Relaxed structures from a DFT study of Pt(MeCp)Me3 adsorbed on bare Pd(111)

They can include metastable forms and reference structures, such as a clean host or a free molecule. Learned potentials proposed many of the starting structures, and made any amorphous part.

A slab (C9H16Pd64Pt), relaxed in r2SCAN+rVV10 with the first 32 atoms held:
90
Lattice="11.0037 0 0 -5.5019 9.5295 0 0 0 28" pbc="T T F"
Pd 0 1.589 5
Pd 2.751 1.589 5
Pd 5.503 1.589 5
Pd 8.254 1.589 5
Pd -1.375 3.971 5
Pd 1.375 3.971 5
Pd 4.127 3.971 5
Pd 6.878 3.971 5
Pd -2.751 6.354 5
Pd 0 6.354 5
Pd 2.751 6.354 5
Pd 5.503 6.354 5
Pd -4.127 8.736 5
Pd -1.375 8.736 5
Pd 1.375 8.736 5
Pd 4.127 8.736 5
Pd 1.375 0.794 7.246
Pd 4.127 0.794 7.246
Pd 6.878 0.794 7.246
Pd 9.629 0.794 7.246
Pd 0 3.177 7.246
Pd 2.751 3.177 7.246
Pd 5.503 3.177 7.246
Pd 8.254 3.177 7.246
Pd -1.375 5.559 7.246
Pd 1.375 5.559 7.246
Pd 4.127 5.559 7.246
Pd 6.878 5.559 7.246
Pd -2.751 7.942 7.246
Pd 0 7.942 7.246
Pd 2.751 7.942 7.246
Pd 5.503 7.942 7.246
Pd 2.749 0.004 9.475
Pd 5.503 0.002 9.478
Pd 8.259 0 9.474
Pd -1.374 2.388 9.486
Pd 1.377 2.395 9.492
Pd 4.127 2.383 9.479
Pd 6.878 2.381 9.478
Pd -2.736 4.754 9.499
Pd -0.003 4.768 9.495
Pd 2.735 4.755 9.502
Pd 5.5 4.764 9.477
Pd -4.12 7.143 9.478
Pd -1.366 7.144 9.492
Pd 1.377 7.148 9.477
Pd 4.13 7.144 9.472
Pd -5.498 9.528 9.471
Pd 0.007 1.55 11.712
Pd 2.757 1.588 11.74
Pd 5.502 1.593 11.74
Pd 8.248 1.569 11.731
Pd 4.135 3.969 11.741
Pd 6.864 3.964 11.735
Pd 5.512 6.349 11.742
Pd -2.76 6.353 11.735
Pd 2.789 6.37 11.721
Pd -4.116 8.731 11.74
Pd 4.142 8.73 11.739
Pd -1.373 8.755 11.728
Pd 1.394 8.752 11.731
Pd -1.398 3.946 11.805
Pd 1.359 3.987 11.808
Pd 0.029 6.399 11.768
C 0.593 4.324 13.885
H -1.685 8.012 13.932
H 1.457 3.67 14.042
C -0.799 3.877 13.956
H -1.084 2.839 14.1
C 0.583 5.751 14.181
H 1.462 6.378 14.264
C -1.597 5.002 14.385
H -2.669 4.994 14.529
C -0.757 6.161 14.471
C -1.206 7.541 14.808
H -0.364 8.171 15.099
H -1.946 7.533 15.61
Pt -0.113 4.695 16.196
H -0.259 2.185 16.825
H 2.155 3.618 16.939
H 2.272 5.4 16.973
C 1.652 4.541 17.237
H 9.214 3.003 17.254
C -0.701 3.066 17.294
H -1.953 5.859 17.612
H -0.444 6.824 17.625
C -0.868 5.823 17.72
H -0.374 3.124 18.331
H 1.489 4.528 18.314
H -0.611 5.402 18.691

A slab (C9H16Pd64Pt), relaxed in r2SCAN+rVV10 with the first 32 atoms held:
90
Lattice="11.0037 0 0 -5.5019 9.5295 0 0 0 28" pbc="T T F"
Pd 0 1.589 5
Pd 2.751 1.589 5
Pd 5.503 1.589 5
Pd 8.254 1.589 5
Pd -1.375 3.971 5
Pd 1.375 3.971 5
Pd 4.127 3.971 5
Pd 6.878 3.971 5
Pd -2.751 6.354 5
Pd 0 6.354 5
Pd 2.751 6.354 5
Pd 5.503 6.354 5
Pd -4.127 8.736 5
Pd -1.375 8.736 5
Pd 1.375 8.736 5
Pd 4.127 8.736 5
Pd 1.375 0.794 7.246
Pd 4.127 0.794 7.246
Pd 6.878 0.794 7.246
Pd 9.629 0.794 7.246
Pd 0 3.177 7.246
Pd 2.751 3.177 7.246
Pd 5.503 3.177 7.246
Pd 8.254 3.177 7.246
Pd -1.375 5.559 7.246
Pd 1.375 5.559 7.246
Pd 4.127 5.559 7.246
Pd 6.878 5.559 7.246
Pd -2.751 7.942 7.246
Pd 0 7.942 7.246
Pd 2.751 7.942 7.246
Pd 5.503 7.942 7.246
Pd 0.001 0.011 9.491
Pd 2.757 0.008 9.488
Pd -1.37 2.375 9.487
Pd 1.379 2.377 9.505
Pd 4.129 2.375 9.483
Pd 6.881 2.384 9.475
Pd -2.746 4.763 9.471
Pd 0.017 4.755 9.499
Pd 2.739 4.752 9.5
Pd 5.503 4.763 9.472
Pd -4.123 7.146 9.468
Pd -1.373 7.144 9.474
Pd 1.379 7.146 9.477
Pd 4.132 7.144 9.473
Pd 0.005 9.527 9.479
Pd 2.752 9.527 9.479
Pd 5.53 1.579 11.74
Pd 8.245 1.578 11.736
Pd -1.403 3.982 11.713
Pd 4.174 3.98 11.718
Pd 6.889 3.966 11.739
Pd -2.741 6.348 11.739
Pd 5.516 6.344 11.737
Pd 0.003 6.369 11.732
Pd 2.772 6.368 11.73
Pd -4.117 8.7 11.706
Pd -1.353 8.722 11.737
Pd 1.386 8.729 11.745
Pd 4.125 8.716 11.733
Pd -0.021 1.564 11.793
Pd 2.797 1.573 11.779
Pd 1.391 3.98 11.816
H -3.559 8.82 13.891
C 0.633 3.503 13.978
C 2.073 3.524 14.033
H -0.024 4.362 14.044
C 0.208 2.118 14.133
H 2.699 4.403 14.118
C 2.526 2.159 14.237
H -0.817 1.796 14.28
C 1.376 1.312 14.357
H 3.554 1.859 14.394
H -5.128 8.98 14.706
C -4.115 9.38 14.663
H -3.611 9.178 15.611
Pt 1.286 2.844 16.171
H -0.289 4.823 16.784
H 3.619 3.602 17.012
H 2.473 4.969 17.117
H -1.091 3.269 17.151
C -0.163 3.837 17.234
C 2.616 3.906 17.315
H 0.476 0.725 17.428
H 2.232 0.951 17.682
C 1.26 1.447 17.665
H 0.106 3.949 18.283
H 2.478 3.711 18.377
H 1.062 1.892 18.639

A slab (C9H16Pd64Pt), relaxed in r2SCAN+rVV10 with the first 32 atoms held:
90
Lattice="11.0037 0 0 -5.5019 9.5295 0 0 0 28" pbc="T T F"
Pd 0 1.589 5
Pd 2.751 1.589 5
Pd 5.503 1.589 5
Pd 8.254 1.589 5
Pd -1.375 3.971 5
Pd 1.375 3.971 5
Pd 4.127 3.971 5
Pd 6.878 3.971 5
Pd -2.751 6.354 5
Pd 0 6.354 5
Pd 2.751 6.354 5
Pd 5.503 6.354 5
Pd -4.127 8.736 5
Pd -1.375 8.736 5
Pd 1.375 8.736 5
Pd 4.127 8.736 5
Pd 1.375 0.794 7.246
Pd 4.127 0.794 7.246
Pd 6.878 0.794 7.246
Pd 9.629 0.794 7.246
Pd 0 3.177 7.246
Pd 2.751 3.177 7.246
Pd 5.503 3.177 7.246
Pd 8.254 3.177 7.246
Pd -1.375 5.559 7.246
Pd 1.375 5.559 7.246
Pd 4.127 5.559 7.246
Pd 6.878 5.559 7.246
Pd -2.751 7.942 7.246
Pd 0 7.942 7.246
Pd 2.751 7.942 7.246
Pd 5.503 7.942 7.246
Pd 0.002 0.026 9.506
Pd -1.374 2.382 9.489
Pd 1.38 2.382 9.489
Pd 4.132 2.382 9.474
Pd 6.876 2.383 9.475
Pd -0.001 4.748 9.511
Pd -2.742 4.758 9.496
Pd 2.74 4.756 9.498
Pd 5.501 4.769 9.475
Pd -1.372 7.141 9.474
Pd 1.377 7.141 9.473
Pd -4.13 7.153 9.474
Pd 4.13 7.151 9.474
Pd -2.749 9.524 9.473
Pd 0.002 9.525 9.478
Pd 2.752 9.524 9.473
Pd 2.787 1.56 11.718
Pd 5.507 1.574 11.74
Pd 8.227 1.559 11.719
Pd 4.159 3.965 11.738
Pd 6.858 3.966 11.74
Pd -2.76 6.363 11.727
Pd 0.015 6.356 11.721
Pd 2.775 6.36 11.732
Pd 5.507 6.353 11.743
Pd -4.119 8.729 11.739
Pd -1.367 8.726 11.735
Pd 1.384 8.726 11.735
Pd 4.133 8.726 11.736
Pd 0.003 1.601 11.8
Pd -1.431 3.959 11.796
Pd 1.435 3.967 11.806
C 0.017 2.626 13.847
H -1.962 6.43 13.91
H 0.056 1.536 13.973
C 1.17 3.511 13.967
H 2.185 3.159 14.127
C -1.17 3.436 14.084
H 8.833 3.042 14.218
C 0.674 4.802 14.417
C -0.743 4.764 14.475
H 1.285 5.677 14.593
C -1.64 5.9 14.824
H -2.542 5.555 15.332
H -1.126 6.628 15.453
Pt 0.083 3.378 16.172
H 9.963 1.088 16.68
H 0.73 0.937 16.847
H 2.549 3.26 16.943
C -0.14 1.552 17.088
C 1.665 3.66 17.443
H -2.118 3.832 17.46
H 1.784 4.73 17.614
H -1.021 5.24 17.602
C -1.092 4.153 17.652
H -0.233 1.634 18.17
H 1.517 3.147 18.391
H -0.776 3.805 18.634

A slab (C9H16Pd64Pt), relaxed in r2SCAN+rVV10 with the first 32 atoms held:
90
Lattice="11.0037 0 0 -5.5019 9.5295 0 0 0 28" pbc="T T F"
Pd 0 1.589 5
Pd 2.751 1.589 5
Pd 5.503 1.589 5
Pd 8.254 1.589 5
Pd -1.375 3.971 5
Pd 1.375 3.971 5
Pd 4.127 3.971 5
Pd 6.878 3.971 5
Pd -2.751 6.354 5
Pd 0 6.354 5
Pd 2.751 6.354 5
Pd 5.503 6.354 5
Pd -4.127 8.736 5
Pd -1.375 8.736 5
Pd 1.375 8.736 5
Pd 4.127 8.736 5
Pd 1.375 0.794 7.246
Pd 4.127 0.794 7.246
Pd 6.878 0.794 7.246
Pd 9.629 0.794 7.246
Pd 0 3.177 7.246
Pd 2.751 3.177 7.246
Pd 5.503 3.177 7.246
Pd 8.254 3.177 7.246
Pd -1.375 5.559 7.246
Pd 1.375 5.559 7.246
Pd 4.127 5.559 7.246
Pd 6.878 5.559 7.246
Pd -2.751 7.942 7.246
Pd 0 7.942 7.246
Pd 2.751 7.942 7.246
Pd 5.503 7.942 7.246
Pd 0.003 0.002 9.48
Pd 5.503 0 9.479
Pd -1.372 2.379 9.484
Pd 1.373 2.383 9.491
Pd 4.127 2.38 9.478
Pd 6.879 2.383 9.479
Pd -2.749 4.763 9.479
Pd 0.005 4.762 9.488
Pd 2.748 4.76 9.483
Pd 5.504 4.763 9.479
Pd -4.125 7.146 9.478
Pd -1.374 7.144 9.478
Pd 1.377 7.147 9.481
Pd 4.13 7.145 9.477
Pd -2.749 9.528 9.477
Pd 2.752 9.528 9.481
Pd -0.01 1.571 11.749
Pd 2.769 1.577 11.734
Pd 5.512 1.581 11.741
Pd 8.245 1.582 11.738
Pd -1.381 3.973 11.736
Pd 4.149 3.967 11.734
Pd 6.885 3.965 11.744
Pd -2.742 6.346 11.741
Pd 5.514 6.343 11.74
Pd 0.003 6.359 11.739
Pd 2.767 6.36 11.734
Pd -4.115 8.716 11.735
Pd -1.363 8.728 11.737
Pd 1.381 8.73 11.742
Pd 4.127 8.717 11.734
Pd 1.389 3.985 11.761
H 0.32 0.978 13.682
H 2.601 3.785 13.852
H 0.786 3.981 13.878
H 3.851 0.73 14.04
H -3.853 8.477 14.026
H -0.636 2.454 14.171
C -0.066 1.592 14.531
C 1.704 3.865 14.487
C 3.47 0.846 15.051
H 10.27 0.948 15.111
H 1.796 4.763 15.102
H -2.911 7.459 15.104
C -3.602 8.307 15.087
Pt 1.598 2.136 15.603
H -4.515 8.02 15.61
C -2.969 9.51 15.69
H 4.558 2.653 15.799
C 3.861 1.852 15.991
H -0.44 3.768 16.111
C 0.249 3.209 16.744
C 2.331 0.466 17.016
C 3.167 1.618 17.204
H -0.317 2.517 17.368
H 0.801 3.908 17.373
H 1.69 0.014 17.758
H 3.249 2.204 18.106

A slab (C9H16Pd64Pt), relaxed in r2SCAN+rVV10 with the first 32 atoms held:
90
Lattice="11.0037 0 0 -5.5019 9.5295 0 0 0 28" pbc="T T F"
Pd 0 1.589 5
Pd 2.751 1.589 5
Pd 5.503 1.589 5
Pd 8.254 1.589 5
Pd -1.375 3.971 5
Pd 1.375 3.971 5
Pd 4.127 3.971 5
Pd 6.878 3.971 5
Pd -2.751 6.354 5
Pd 0 6.354 5
Pd 2.751 6.354 5
Pd 5.503 6.354 5
Pd -4.127 8.736 5
Pd -1.375 8.736 5
Pd 1.375 8.736 5
Pd 4.127 8.736 5
Pd 1.375 0.794 7.246
Pd 4.127 0.794 7.246
Pd 6.878 0.794 7.246
Pd 9.629 0.794 7.246
Pd 0 3.177 7.246
Pd 2.751 3.177 7.246
Pd 5.503 3.177 7.246
Pd 8.254 3.177 7.246
Pd -1.375 5.559 7.246
Pd 1.375 5.559 7.246
Pd 4.127 5.559 7.246
Pd 6.878 5.559 7.246
Pd -2.751 7.942 7.246
Pd 0 7.942 7.246
Pd 2.751 7.942 7.246
Pd 5.503 7.942 7.246
Pd 5.501 0.002 9.475
Pd 8.259 0.002 9.473
Pd -1.369 2.384 9.474
Pd 1.378 2.396 9.498
Pd 4.13 2.378 9.474
Pd 6.883 2.383 9.478
Pd -2.744 4.765 9.475
Pd 0.015 4.775 9.511
Pd 2.754 4.762 9.489
Pd 5.509 4.766 9.473
Pd -1.364 7.144 9.496
Pd 1.377 7.147 9.489
Pd 4.105 7.133 9.505
Pd 6.872 7.148 9.474
Pd -2.755 9.528 9.475
Pd 5.501 9.525 9.475
Pd 0.006 1.564 11.732
Pd 2.773 1.563 11.738
Pd 5.517 1.591 11.74
Pd 8.266 1.586 11.735
Pd -1.37 3.957 11.722
Pd 4.169 3.954 11.719
Pd 6.891 3.968 11.736
Pd 5.512 6.35 11.739
Pd -2.763 6.357 11.726
Pd -4.123 8.73 11.743
Pd 4.138 8.734 11.736
Pd -1.38 8.755 11.74
Pd 1.389 8.773 11.719
Pd 1.408 3.92 11.803
Pd 2.743 6.343 11.799
Pd -0.015 6.409 11.799
C 1.858 5.812 13.847
H -2.427 5.682 13.912
C 1.655 4.372 13.966
H 2.827 6.312 13.971
H 2.46 3.66 14.124
C 0.571 6.447 14.079
H 0.424 7.511 14.221
C 0.284 4.171 14.414
C -0.378 5.422 14.475
H -0.176 3.209 14.592
C -1.808 5.646 14.825
H -1.946 6.595 15.347
H -2.192 4.834 15.443
Pt 1.238 5.368 16.17
H 2.814 7.372 16.698
H 3.72 5.841 16.831
H 2.337 3.159 16.943
C 2.79 6.352 17.089
H -0.111 7.184 17.434
C 1.63 3.818 17.451
H 0.699 3.287 17.648
H -0.917 5.593 17.595
C 0.036 6.122 17.639
H 2.687 6.384 18.173
H 2.063 4.169 18.386
H 0.483 5.996 18.623

A slab (C9H16Pd64Pt), relaxed in r2SCAN+rVV10 with the first 32 atoms held:
90
Lattice="11.0037 0 0 -5.5019 9.5295 0 0 0 28" pbc="T T F"
Pd 0 1.589 5
Pd 2.751 1.589 5
Pd 5.503 1.589 5
Pd 8.254 1.589 5
Pd -1.375 3.971 5
Pd 1.375 3.971 5
Pd 4.127 3.971 5
Pd 6.878 3.971 5
Pd -2.751 6.354 5
Pd 0 6.354 5
Pd 2.751 6.354 5
Pd 5.503 6.354 5
Pd -4.127 8.736 5
Pd -1.375 8.736 5
Pd 1.375 8.736 5
Pd 4.127 8.736 5
Pd 1.375 0.794 7.246
Pd 4.127 0.794 7.246
Pd 6.878 0.794 7.246
Pd 9.629 0.794 7.246
Pd 0 3.177 7.246
Pd 2.751 3.177 7.246
Pd 5.503 3.177 7.246
Pd 8.254 3.177 7.246
Pd -1.375 5.559 7.246
Pd 1.375 5.559 7.246
Pd 4.127 5.559 7.246
Pd 6.878 5.559 7.246
Pd -2.751 7.942 7.246
Pd 0 7.942 7.246
Pd 2.751 7.942 7.246
Pd 5.503 7.942 7.246
Pd -1.371 2.377 9.474
Pd 1.38 2.381 9.472
Pd 4.127 2.384 9.477
Pd 6.879 2.383 9.478
Pd -2.751 4.763 9.477
Pd 0.001 4.763 9.477
Pd 2.753 4.782 9.501
Pd 5.503 4.764 9.48
Pd -1.367 7.141 9.493
Pd 1.372 7.149 9.495
Pd 4.118 7.139 9.491
Pd 6.875 7.147 9.475
Pd -5.498 9.527 9.471
Pd -2.743 9.526 9.477
Pd 0.018 9.522 9.499
Pd 2.748 9.526 9.486
Pd 0.014 1.577 11.738
Pd 2.761 1.581 11.742
Pd 5.503 1.602 11.735
Pd 8.268 1.602 11.731
Pd -1.38 3.946 11.731
Pd 1.382 3.928 11.721
Pd 4.133 3.963 11.74
Pd 6.875 3.967 11.74
Pd -2.765 6.341 11.727
Pd 5.507 6.348 11.74
Pd -4.116 8.729 11.739
Pd -1.379 8.743 11.735
Pd 4.165 8.747 11.712
Pd -0.024 6.305 11.769
Pd 2.732 6.358 11.805
Pd 1.387 8.767 11.808
C 2.061 6.846 13.882
H -2.27 6.989 13.929
H 3.058 6.419 14.035
C 1.76 8.275 13.96
H 2.52 9.037 14.104
C 0.816 6.145 14.174
H 0.71 5.07 14.254
C 0.386 8.408 14.39
C -0.203 7.104 14.471
H -0.139 9.342 14.538
C -1.624 6.808 14.806
H -1.753 5.765 15.098
H -1.984 7.456 15.607
Pt 1.391 7.264 16.195
H 3.436 5.734 16.731
H 3.489 8.58 16.994
H 7.534 0.083 17.099
H 1.919 4.899 17.162
C 2.465 5.842 17.218
C 2.445 8.625 17.31
H -0.659 6.434 17.528
C 0.039 7.249 17.725
H -0.486 8.205 17.733
H 2.616 6.114 18.262
H 2.382 8.422 18.378
H 0.53 7.09 18.683

A slab (C9H16Pd64Pt), relaxed in rev-vdW-DF2 with the first 32 atoms held:
90
Lattice="11.0752 0 0 -5.5376 9.5914 0 0 0 28.182" pbc="T T F"
Pd 0 1.599 5.033
Pd 2.769 1.599 5.033
Pd 5.539 1.599 5.033
Pd 8.308 1.599 5.033
Pd -1.384 3.997 5.033
Pd 1.384 3.997 5.033
Pd 4.154 3.997 5.033
Pd 6.923 3.997 5.033
Pd -2.769 6.395 5.033
Pd 0 6.395 5.033
Pd 2.769 6.395 5.033
Pd 5.539 6.395 5.033
Pd -4.154 8.793 5.033
Pd -1.384 8.793 5.033
Pd 1.384 8.793 5.033
Pd 4.154 8.793 5.033
Pd 1.384 0.799 7.293
Pd 4.154 0.799 7.293
Pd 6.923 0.799 7.293
Pd 9.692 0.799 7.293
Pd 0 3.198 7.293
Pd 2.769 3.198 7.293
Pd 5.539 3.198 7.293
Pd 8.308 3.198 7.293
Pd -1.384 5.595 7.293
Pd 1.384 5.595 7.293
Pd 4.154 5.595 7.293
Pd 6.923 5.595 7.293
Pd -2.769 7.994 7.293
Pd 0 7.994 7.293
Pd 2.769 7.994 7.293
Pd 5.539 7.994 7.293
Pd -1.387 2.4 9.548
Pd 1.385 2.401 9.547
Pd 4.155 2.401 9.533
Pd 6.917 2.401 9.534
Pd 5.534 4.803 9.536
Pd -1.385 7.191 9.533
Pd 1.384 7.191 9.533
Pd 4.154 7.199 9.535
Pd 6.915 7.201 9.535
Pd -2.77 9.588 9.533
Pd -0.001 9.59 9.539
Pd 2.767 9.589 9.534
Pd -0.002 0.027 9.564
Pd -2.764 4.792 9.555
Pd -0.005 4.782 9.569
Pd 2.755 4.79 9.557
Pd 2.797 1.577 11.786
Pd 5.536 1.591 11.812
Pd 8.276 1.577 11.789
Pd 4.176 3.996 11.809
Pd 6.9 3.997 11.811
Pd -2.781 6.407 11.798
Pd 0.008 6.402 11.789
Pd 2.784 6.406 11.803
Pd 5.537 6.399 11.815
Pd -4.152 8.791 11.812
Pd -1.382 8.787 11.808
Pd 1.386 8.788 11.807
Pd 4.153 8.789 11.808
Pd -0.003 1.619 11.867
Pd -1.44 3.99 11.87
Pd 1.43 3.998 11.879
C 0.022 2.645 13.949
H 0.067 1.545 14.052
C 1.175 3.535 14.068
H -1.98 6.441 14.05
H 2.201 3.185 14.211
C -1.169 3.449 14.2
H 8.9 3.047 14.328
C 0.676 4.822 14.537
C -0.745 4.777 14.609
H 1.29 5.703 14.72
C -1.648 5.91 14.968
H -2.553 5.557 15.485
H -1.132 6.645 15.602
Pt 0.107 3.364 16.283
H 9.98 1.105 16.827
H 0.686 0.87 16.883
H 2.586 3.083 17.035
C -0.144 1.523 17.189
C 1.738 3.579 17.529
H -2.066 3.944 17.598
H 1.942 4.652 17.645
C -1.011 4.17 17.81
H -0.846 5.256 17.814
H -0.168 1.591 18.284
H 1.564 3.122 18.51
H -0.729 3.746 18.781

A slab (C9H16Pd64Pt), relaxed in vdW-DF2 with the first 32 atoms held:
90
Lattice="11.5682 0 0 -5.7841 10.0183 0 0 0 29.4364" pbc="T T F"
Pd 0 1.671 5.256
Pd 2.892 1.671 5.256
Pd 5.785 1.671 5.256
Pd 8.677 1.671 5.256
Pd -1.446 4.175 5.256
Pd 1.445 4.175 5.256
Pd 4.339 4.175 5.256
Pd 7.231 4.175 5.256
Pd -2.892 6.68 5.256
Pd 0 6.68 5.256
Pd 2.892 6.68 5.256
Pd 5.785 6.68 5.256
Pd -4.339 9.184 5.256
Pd -1.446 9.184 5.256
Pd 1.445 9.184 5.256
Pd 4.339 9.184 5.256
Pd 1.445 0.835 7.618
Pd 4.339 0.835 7.618
Pd 7.231 0.835 7.618
Pd 10.123 0.835 7.618
Pd 0 3.34 7.618
Pd 2.892 3.34 7.618
Pd 5.785 3.34 7.618
Pd 8.677 3.34 7.618
Pd -1.446 5.844 7.618
Pd 1.445 5.844 7.618
Pd 4.339 5.844 7.618
Pd 7.231 5.844 7.618
Pd -2.892 8.349 7.618
Pd 0 8.349 7.618
Pd 2.892 8.349 7.618
Pd 5.785 8.349 7.618
Pd 0.001 0.003 9.96
Pd 2.889 0.002 9.96
Pd 5.783 0.001 9.963
Pd 8.677 -0.001 9.962
Pd 1.448 2.517 9.974
Pd 4.339 2.506 9.961
Pd 7.228 2.506 9.963
Pd 10.118 2.505 9.955
Pd 0.003 5.003 9.975
Pd 2.881 5.004 9.979
Pd 5.78 5.013 9.961
Pd 8.674 5.011 9.96
Pd -1.445 7.513 9.96
Pd 1.446 7.516 9.956
Pd 4.339 7.514 9.958
Pd 7.227 7.516 9.96
Pd 0.001 1.649 12.313
Pd 2.906 1.658 12.326
Pd 5.788 1.666 12.338
Pd 8.673 1.658 12.33
Pd -1.472 4.162 12.322
Pd 4.358 4.172 12.331
Pd 7.227 4.171 12.335
Pd -2.895 6.683 12.325
Pd 0.008 6.693 12.315
Pd 2.913 6.693 12.318
Pd 5.791 6.677 12.337
Pd -4.33 9.179 12.337
Pd -1.44 9.185 12.332
Pd 1.453 9.187 12.333
Pd 4.346 9.179 12.334
Pd 1.456 4.179 12.4
H -2.325 6.702 14.902
H 2.353 4.17 14.981
H 0.4 2.298 15.073
C 1.293 4.358 15.068
C 0.262 3.364 15.174
C 0.678 5.642 15.343
H 1.19 6.593 15.355
C -0.973 4.027 15.462
H -1.939 3.555 15.561
C -0.714 5.444 15.568
C -1.747 6.51 15.816
H -1.282 7.452 16.114
H -2.457 6.209 16.591
Pt 0.492 4.323 17.453
H 3.05 4.616 18.085
H 1.53 2.001 18.223
H -0.253 1.941 18.352
H 2.157 6.104 18.521
C 0.64 2.531 18.561
C 2.154 5.015 18.562
H -1.701 4.65 18.9
H -0.772 6.182 18.856
C -0.715 5.103 18.999
H 0.711 2.734 19.628
H 2.103 4.68 19.596
H -0.294 4.875 19.976
